First-principles data

Within rev-vdW-DF2, a sheet of InSnCrF6 (P3) (2 layers) is found to have a cleaving energy of 0.6 J/m2.
Within rev-vdW-DF2, a nanosheet of hexagonal GeI₂ (P6₃mc) (1-layer) is found to have a cleaving energy of 0.2 J/m2.